## α-cristobalite SiO2(101) with 4.9 single silanols per nm², band of the bend of OH bonded to Si (mixed with the Si-O stretch of OH bonded to Hf and Si; motion of the slab's own bonds; one mode per cell) at the reacting site after the step O-Hf(OMe)3* + H2S → O-Hf(OMe)2(SH)* + MeOH (earlier: Hf(OMe)4 monomer binds at O-H and loses OMe as MeOH), 1.6 nm² cell
r2SCAN+rVV10 results
remark: such values missed their lab check in r2SCAN+rVV10; the product may have lower forms; less sure, as it couples to atoms that were held
harmonic frequency: 850 cm^-1